Simulation summary

1. TaInF5 (space group Immm): PET-MAD-S 1.6 (machine-learned potential) (remark: doubtful: it includes the strain energy of another functional's geometry) formation energy from the elements -2.31 eV/atom
2. TiFeCl6, sheet: SevenNet-l3i5 (machine-learned potential) formation energy from the elements -1.27 eV/atom
3. CsLaAl<sub>2</sub>As<sub>2</sub> (space group No. 6): MS2 (remark: doubtful: it includes the strain energy of another functional's geometry) formation energy from the elements -0.52 eV/atom
4. Ga<sub>3</sub>Al<sub>4</sub>P<sub>7</sub> (space group No. 160), R3m order with 29% unlike pairs: DFT-LDA (remark: doubtful: it includes the strain energy of another functional's geometry) formation energy from the elements -0.52 eV/atom
5. Ni<sub>3</sub>As (space group No. 194): r²SCAN formation energy from the elements -0.09 eV/atom
6. InGaAs2 (space group Cm): MACE-MPA-0 (machine-learned potential) formation energy from the elements -0.28 eV/atom
7. Sc3GaN4 (space group Cmmm): GGA-PBEsol formation energy from the elements -1.57 eV/atom
8. PdFePtNi<sub>9</sub> (space group No. 99): MACE-MPA-0 (machine-learned potential) formation energy from the elements -0.04 eV/atom
9. TaNb<sub>3</sub>As<sub>2</sub>P<sub>2</sub> (space group No. 25): r²SCAN formation energy from the elements -0.91 eV/atom
10. In<sub>2</sub>Ga<sub>2</sub>SeTe<sub>3</sub> (space group No. 25): GGA-PBE (remark: doubtful: it includes the strain energy of another functional's geometry) formation energy from the elements -0.27 eV/atom
11. WTiSe<sub>3</sub>Te (space group No. 156): rev-vdW-DF2 formation energy from the elements -0.65 eV/atom
12. RuNi (space group R-3m): DFT-LDA formation energy from the elements 0.18 eV/atom
13. MnVP<sub>2</sub> (space group No. 164): PW91 (remark: doubtful: it includes the strain energy of another functional's geometry) formation energy from the elements -0.67 eV/atom
14. PbSi<sub>9</sub> (space group No. 5): PET-OMAD-S (machine-learned potential) formation energy from the elements 0.28 eV/atom
15. Si<sub>5</sub>Ge<sub>2</sub>Sn<sub>3</sub> (space group No. 160): PET-OMAD-S (machine-learned potential) formation energy from the elements 0.12 eV/atom
16. Sc2GeSiO7 (space group Cm): revPBE (remark: doubtful: it includes the strain energy of another functional's geometry) formation energy from the elements -2.65 eV/atom
17. In<sub>2</sub>Te<sub>2</sub>S, 2D sheet: PET-OMat-S (machine-learned potential) formation energy from the elements -0.27 eV/atom
18. Pb<sub>2</sub>BiNbO<sub>6</sub> (space group No. 25): rVV10 formation energy from the elements -1.81 eV/atom
19. Sr<sub>2</sub>Au<sub>3</sub>Sb<sub>3</sub>O<sub>8</sub> (space group No. 155): SevenNet-l3i5 (machine-learned potential) formation energy from the elements -1.03 eV/atom
20. Fe<sub>2</sub>RuPd (space group No. 47): PET-OMat-S (machine-learned potential) formation energy from the elements 0.11 eV/atom
21. CoGeTe<sub>2</sub> (space group No. 12): DFT-LDA formation energy from the elements 0.01 eV/atom
22. Mn2Sb (space group P4/nmm), spins ferromagnetic: GGA-PBE (remark: doubtful: it includes the strain energy of another functional's geometry) formation energy from the elements 0.13 eV/atom [observed: Mn2Sb (P4/nmm): formation enthalpy -7.8 kcal/mol (298 K)]
23. AlIn3Sb4 (space group Cm): r²SCAN (remark: doubtful) formation energy from the elements -0.23 eV/atom
24. Tl5Ga3 (space group C2/m): DFT-LDA formation energy from the elements 0.13 eV/atom
25. KLi3Fe4F12 (space group Pm): PBE+U formation energy from the elements -2.77 eV/atom
26. RuAsSb (space group No. 31): GGA-PBE (remark: doubtful: it includes the strain energy of another functional's geometry) formation energy from the elements -0.25 eV/atom
27. CaIn<sub>2</sub> (space group No. 227): DFT-LDA formation energy from the elements -0.45 eV/atom
28. TiMoRu<sub>2</sub> (space group No. 123): DFT-LDA (remark: doubtful: it includes the strain energy of another functional's geometry) formation energy from the elements -0.27 eV/atom
29. IrCu<sub>4</sub>Al<sub>7</sub> (space group No. 47): MACE-MPA-0 (machine-learned potential) formation energy from the elements -0.20 eV/atom
30. MnFePtCo (space group Pmmm): r2SCAN+rVV10 (remark: doubtful: it includes the strain energy of another functional's geometry) formation energy from the elements -0.13 eV/atom
31. Bi<sub>3</sub>SbTe<sub>6</sub> (space group No. 160): r²SCAN (remark: doubtful: it includes the strain energy of another functional's geometry) formation energy from the elements -0.22 eV/atom
32. CrNbCN (space group No. 160): DFT-LDA (remark: doubtful: it includes the strain energy of another functional's geometry) formation energy from the elements -0.62 eV/atom